{"formula": "Sc4In3N7", "sg": "C2/m", "case": "neutral In vacancy (site 2 of 2), 28-atom cell, from the pure elements", "xc": "SevenNet-l3i5 (machine-learned potential)", "energy of formation [eV]": 2.49}
{"formula": "trigonal ordered Sn0.5Si0.5C", "sg": "P3m1, trigonal", "case": "C(i)⁰, 36-atom host supercell, chemical potentials taken from the elemental phases", "xc": "RPBE", "remark": "doubtful: it includes the strain energy of another functional's geometry", "energy of formation [eV]": 4.00}
{"formula": "kyanite (Al2SiO5)", "sg": "P-1", "case": "neutral Al vacancy (site 4 of 4), 32-atom cell, from the pure elements", "xc": "vdW-DF-cx", "remark": "doubtful: it includes the strain energy of another functional's geometry", "energy of formation [eV]": 12.42}
{"formula": "hexagonal cobalt zinc oxide Co3Zn2O8", "sg": "P63mc, hexagonal", "case": "V(Co)⁰, 26-atom host supercell, chemical potentials taken from the elemental phases", "xc": "DFT-r2SCAN", "energy of formation [eV]": 7.15}
{"formula": "tetragonal lanthanum iron silicide LaFeSi", "sg": "P4/nmm, tetragonal", "case": "V(Si)⁰, 24-atom host supercell, chemical potentials taken from the elemental phases", "xc": "DFT-PBE", "remark": "doubtful: it includes the strain energy of another functional's geometry", "energy of formation [eV]": 3.79}
{"formula": "tetragonal GeHf3O8", "sg": "P-4m2, tetragonal", "case": "V(Hf)⁰ (site 2 of 2), 24-atom host supercell, chemical potentials taken from the elemental phases", "xc": "DFT-PBEsol", "remark": "doubtful", "energy of formation [eV]": 16.39}
{"formula": "rock-salt lead selenide", "case": "Pb(i)⁰, lead-rich, 32 atoms/cell", "xc": "DFT-r2SCAN", "remark": "doubtful", "energy of formation [eV]": 2.88}
{"formula": "monoclinic barium strontium titanium oxide Ba2SrTi3O9", "sg": "Pm, monoclinic", "case": "V(Ti)⁰ (site 1 of 2), 30-atom host supercell, chemical potentials taken from the elemental phases", "xc": "DFT-PBEsol", "remark": "doubtful: it relaxed to a cell whose proportions differ from the given one's by over 8%", "energy of formation [eV]": 15.09}
{"formula": "cubic lithium gold germanide Li2AuGe", "sg": "F-43m, cubic", "case": "V(Li)⁰ (next to 4 Ge and 4 Li), 32-atom host supercell, chemical potentials taken from the elemental phases", "xc": "LAK", "remark": "doubtful: it includes the strain energy of another functional's geometry", "energy of formation [eV]": 0.76}
{"formula": "α-quartz silica", "case": "Li(i)⁰, silicon-rich, 27 atoms/cell", "xc": "DFT-PBEsol", "energy of formation [eV]": 1.29}
{"formula": "trigonal Ga6P5As", "sg": "P3m1, trigonal", "case": "As(Ga)⁰ (site 2 of 6), 36-atom host supercell, chemical potentials taken from the elemental phases", "xc": "DFT (LDA)", "remark": "doubtful: it includes the strain energy of another functional's geometry", "energy of formation [eV]": 2.28}
{"formula": "tetragonal Ti-Nb-W-Al compound TiNbW2Al12", "sg": "I4/mmm, tetragonal", "case": "V(Al)⁰ (next to 8 Al, 1 Nb, 1 Ti and 2 W), 32-atom host supercell, chemical potentials taken from the elemental phases", "xc": "PET-OMAD-S (machine-learned potential)", "energy of formation [eV]": 1.65}
{"formula": "hexagonal titanium diboride", "case": "V(B)⁰, boron-rich, 24 atoms/cell", "xc": "DFT-r2SCAN", "energy of formation [eV]": 3.66}
{"formula": "trigonal titanium niobium molybdenum nitride Ti2NbMoN4", "sg": "P-3m1, trigonal", "case": "V(N)⁰ (next to 3 Nb and 3 Ti), 32-atom host supercell, chemical potentials taken from the elemental phases", "xc": "DFT-PBEsol", "energy of formation [eV]": 3.43}
{"formula": "vacancy-ordered double perovskite Rb2WCl6", "case": "V(W)⁰, 36-atom host supercell, chemical potentials taken from the elemental phases", "xc": "DFT-r2SCAN", "energy of formation [eV]": 3.03}
{"formula": "cubic germanium nitride", "sg": "I-43d, cubic", "case": "Ge(i)⁰, nitrogen-rich, 28 atoms/cell", "xc": "PET-OMat-S (machine-learned potential)", "energy of formation [eV]": 7.39}